Simulation summary

| formula | space group | case | method | IP [eV] |
|---|---|---|---|---|
| SrHfO3 | Pnma | (001) surface, 8.6 Å film | r2SCAN meta-GGA | 6.00 |